SCAN+rVV10 run on tetragonal MoPt2Al (space group P4/mmm) finished: formation energy = -0.79 eV/atom
r2SCAN run on hexagonal Ta4Co3 (space group P6/mmm) finished: formation energy = -0.09 eV/atom
HSE06 run on monoclinic Pb6Bi3IBr2 (space group C2/m) finished: formation energy = -0.32 eV/atom
HSE06 run on V2Nb2CN3 (space group Amm2) (remark: doubtful: it includes the strain energy of another functional's geometry) finished: formation energy = -0.96 eV/atom